Task: estimate the HSE06 result for Na2PdSe2 in Cmc21, no. 36.
Answer: calculated min. direct gap 2.10 eV